Computed values

Q: What does r2SCAN give for Cd3Te2Cl2 [I213]?
A: The effective mass of electrons is 0.20 m0.

Task: estimate the optB88-vdW result for Sn$_3$SSe$_5$ [P3m1, no. 156].
Answer: effective mass of electrons 0.30 m0

Task: estimate the r2SCAN result for RbZnSbI$_6$ [P312, no. 149].
Answer: effective mass of electrons 1.41 m0

Q: What does r2SCAN give for NaLiAl$_2$Te$_4$ [I$\bar{4}$, no. 82] (remark: doubtful)?
A: The effective mass of electrons is 0.53 m0.